Compound & Symmetry & System & Functional & Density of states within about 0.2 eV of the Fermi level [states/eV per atom] \\
\hline
Ir$_6$Nb$_7$(10-11) & #166 & 13.4 Å thick film & r²SCAN & 0.979 \\